Within r2SCAN, Sr₂NiGa₅Si in Pmmm is found to have a cell volume per atom of 20.0 A^3/atom.
Within r2SCAN+U, Cu₄FeTiO₆ in P1 is found to have a cell volume per atom of 11.5 A^3/atom.